1. NVZr in P4/nmm, tetragonal: DFT (PBEsol) formation energy -1.3 eV per atom
2. C4Si3Ta in P3m1, trigonal: DFT (PBE) formation energy -0.1 eV per atom
3. N2NbTa in P4/mmm, tetragonal: r2SCAN+SOC formation energy -1.0 eV per atom
4. BrKSe3 in R3m, rhombohedral: PBEsol+D3(BJ) formation energy -0.4 eV per atom
5. AsCsSn in P6_3mc, hexagonal: r2SCAN+D3(BJ) (remark: doubtful: it includes the strain energy of another functional's geometry) formation energy -0.5 eV per atom
6. MoN3W2 in P-6m2, hexagonal: PET-MAD-S 1.6 (machine-learned potential) formation energy -0.3 eV per atom
7. CaC2-I in I4/mmm: SCAN formation energy -0.2 eV per atom [expt.: formation enthalpy -59.8 kJ/mol (298 K)]
8. C2TaZr in P4/mmm, tetragonal: DFT (PBEsol) formation energy -0.8 eV per atom
9. Ca4SeTe3 in Pm-3m, cubic: DFT (PBEsol) formation energy -1.7 eV per atom
10. fluorite silica: DFT (PBEsol) formation energy -1.7 eV per atom [expt.: SiO2 (cristobalite): formation enthalpy -909.5 kJ/mol, or -3.142 eV/atom (298 K, marked uncertain)]
11. TiWIrCu in P4mm: DFT (PBE) (remark: doubtful: it includes the strain energy of another functional's geometry) formation energy -0.1 eV per atom
12. C2HfMoV in R3m, rhombohedral: DFT (PBEsol) formation energy -0.5 eV per atom
13. Al3PSb2 in Imm2, orthorhombic: DFT (PBE) formation energy -0.3 eV per atom
14. BePd2 in I4/mmm, tetragonal: DFT-LDA formation energy -0.5 eV per atom
15. CNbTi in P3m1, trigonal: PET-OMat-S (machine-learned potential) formation energy -0.6 eV per atom
16. Heusler LuNi2Sn in Fm-3m, cubic: DFT (PBEsol) formation energy -0.5 eV per atom